{"compound": "Sn5 Sr1 Te6", "space_group": "C2/m, No. 12", "method": "DFT (PBEsol)", "CBM effective mass [m₀]": 0.11}
{"compound": "Ge1 O1 Se2 Sr1", "space_group": "P2_12_12_1, No. 19", "system": "Ca on the Sr site (Ca_Sr), 1 in 8", "method": "hybrid DFT (HSE06)", "substitutional energy [eV]": 0.4}
{"compound": "K1 Li1 Mg1 O2", "space_group": "C2/m, No. 12", "method": "hybrid DFT (HSE06)", "calculated largest energy gap near the Fermi level [eV]": 5.088, "calculated energy separation between the highest filled and lowest empty states [eV]": 5.088}
{"compound": "Ti2VSi2Ge", "space_group": "Cmmm", "method": "vdW-DF2", "DOS near E_F (about ±0.2 eV) [states/eV per atom]": 0.637}
{"compound": "Ca1 F1 H1 O1", "space_group": "Pmn2_1, No. 31", "system": "(010) face, 11.1 Å film", "method": "DFT (LDA)", "CBM depth below vacuum [eV]": 1.9}
{"compound": "LT-HfMo2O8", "method": "hybrid DFT (HSE06)", "calculated electronic band gap [eV]": 4.6}
{"compound": "In1 N6 Sc2 Y3", "space_group": "Cm, No. 8", "method": "hybrid DFT (HSE06)", "calculated largest energy gap near the Fermi level [eV]": 1.615, "calculated energy separation between the highest filled and lowest empty states [eV]": 1.615}
{"compound": "In8P5As3", "space_group": "P3m1", "system": "S substituting for P (site 5 of 5), 1 in 15", "method": "PET-MAD-S 1.6 (machine-learned potential)", "substitutional energy [eV]": -0.5}
{"compound": "ε-Fe3C", "system": "neutral vacant Fe site (Va_Fe), 24-atom cell", "method": "DFT (PBEsol)", "DOS near E_F (about ±0.4 eV) [states/eV per atom]": 0.858, "near-E_F spin polarization [%]": -27.63, "net spin magnetic moment per cell [μB]": 30.37, "highest spin moment of any atom [μB]": 1.903}
{"compound": "Bi1 Ca1 Li1", "space_group": "Pnma, No. 62", "method": "hybrid DFT (HSE06)", "calculated direct band gap [eV]": 1.071}
{"compound": "Co1 In2", "space_group": "Fddd, No. 70", "system": "(100) face, 6.4 Å film", "method": "DFT (r2SCAN)", "highest spin moment of any atom [μB]": 1.755}
{"compound": "VWGe4", "space_group": "P4/mmm", "system": "(110) surface, 9.3 Å film", "method": "DFT (r2SCAN)", "net spin moment [Bohr magnetons per atom]": 0.3}
{"compound": "Ca1 Ga2 Ru1", "space_group": "R-3m, No. 166", "method": "PET-MAD-S 1.6 (machine-learned potential)", "lowest zone-center optical phonon frequency (negative if imaginary) [cm⁻¹]": 109.3}
{"compound": "B2 C2 Sr1", "space_group": "P4/mbm, No. 127", "system": "(100) face, 10.8 Å film", "method": "hybrid DFT (HSE06)", "calculated direct band gap [eV]": 1.656}
{"compound": "Ge1 Nb4 Si3 W2", "space_group": "Amm2, No. 38", "method": "DFT (r2SCAN)", "mean Ge–neighbor distance (9 nearest neighbors) [Å]": 2.641}
{"compound": "Ga1 Ir2 Zn1", "space_group": "P4/mmm, No. 123", "system": "(110) face, 10.6 Å film", "method": "DFT (r2SCAN)", "remark": "doubtful", "DOS near E_F (about ±0.2 eV) [states/eV per atom]": 0.439}
{"compound": "N2 Nb1 O4 Sr2 Ta1", "space_group": "I4, No. 79", "method": "DFT (r2SCAN)", "harmonic average of the effective mass of holes over crystal directions [m₀]": 0.530, "modulus of rigidity (Hill average) [GPa]": 93.26, "Young's modulus E in the Hill approximation [GPa]": 226.7, "mixing energy relative to SrNbNO2 and SrTaNO2 in the I4cm structure [meV per atom]": 1.512, "ν_VRH": 0.215, "longitudinal wave speed c_L in a polycrystal [km s⁻¹]": 6.179}
{"compound": "Cl4 Cu2 Zn1", "space_group": "I-42m, No. 121", "system": "(101) face, 9.5 Å film", "method": "DFT (PBEsol)", "surface energy γ [J/m2]": 0.1}
{"compound": "Ba3Ti3PO8", "space_group": "P1", "system": "far pair", "method": "hybrid DFT (HSE06)", "remark": "doubtful: it includes the strain energy of another functional's geometry", "E(pair) − E(isolated defects) [eV]": -2.514}
{"compound": "Nb2Cu", "space_group": "I4/mcm", "system": "(101) surface, 9.5 Å film", "method": "DFT (r2SCAN)", "average distance from each atom to its closest neighbor [Å]": 2.575, "separation of the film's two opposite outermost atomic planes [Å]": 7.963, "smallest interatomic separation [Å]": 2.452}
{"compound": "VW3CN3", "space_group": "P3m1", "method": "DFT (PBEsol)", "lowest zone-center optical phonon frequency (negative if imaginary) [cm⁻¹]": 92.61}
{"compound": "Mg4NbPd5", "space_group": "P4/mmm", "system": "(110) surface, 8.3 Å film", "method": "DFT (r2SCAN)", "average distance from each atom to its closest neighbor [Å]": 2.683, "separation of the film's two opposite outermost atomic planes [Å]": 6.779, "smallest interatomic separation [Å]": 2.631}
{"compound": "Ir3 Y5", "space_group": "Cc, No. 9", "system": "Lu on the Y site (Lu_Y) (5-fold site), 1 in 20", "method": "DFT (r2SCAN)", "DOS near E_F (about ±0.4 eV) [states/eV per atom]": 0.659}
{"compound": "Ir3 Y2 Zr1", "space_group": "P6_3/mmc, No. 194", "method": "DFT (r2SCAN)", "heat of formation [eV atom⁻¹]": -0.9}
{"compound": "Fe3 Mn2 Ni5", "space_group": "P2/m, No. 10", "system": "neutral vacant Mn site (Va_Mn), 30-atom cell", "method": "DFT (PBEsol)", "remark": "doubtful: the cells may be in different spin or electronic states, so their differences needn't come from the stated change", "DOS near E_F (about ±0.4 eV) [states/eV per atom]": 1.008}
{"compound": "Al1 Ga1 P2", "space_group": "P3m1, No. 156", "system": "neutral Al antisite on the Ga site (Al_Ga) (site 3 of 4), 48-atom cell, from the pure elements", "method": "r²SCAN+D3(BJ)", "ΔE_f [eV]": -0.4}
{"compound": "Sn1 Ti3", "space_group": "Pm-3m, No. 221", "method": "DFT (PBEsol)", "unit-cell parameter a [Å]": 4.113}
{"compound": "Fe1 Pt2", "space_group": "I4_1/amd, No. 141", "system": "(001) face, 17.2 Å film", "method": "DFT (PBEsol)", "average distance from each atom to its closest neighbor [Å]": 2.673, "separation of the film's two opposite outermost atomic planes [Å]": 15.35, "smallest interatomic separation [Å]": 2.647}
{"compound": "Al13 Mn4 Si4", "space_group": "I-4m2, No. 119", "system": "Cu on the Mn site (Cu_Mn), 1 in 8", "method": "DFT (r2SCAN)", "remark": "doubtful", "average distance from the impurity site to the 6 nearest atoms [Å]": 2.432}
{"compound": "Ge2 S1 Se3 Y6", "space_group": "P-1, No. 2", "system": "neutral S antisite on the Ge site (S_Ge), 36-atom cell", "method": "hybrid DFT (HSE06)", "DOS near E_F (about ±0.4 eV) [states/eV per atom]": 0.271}
{"compound": "L12 TaRh3", "system": "Cr on the Ta site (Cr_Ta), 1 in 8", "method": "DFT (PBEsol)", "unit-cell parameter a [Å]": 3.833, "average distance from the impurity site to the 12 nearest atoms [Å]": 2.667, "ΔV/V (per-atom volumes) [%]": -0.992}
{"compound": "Ga3 Sr3 Zn8", "space_group": "C2/m, No. 12", "system": "neutral vacant Ga site (Va_Ga) (4-fold site), 28-atom cell", "method": "DFT (PBEsol)", "DOS near E_F (about ±0.4 eV) [states/eV per atom]": 0.444}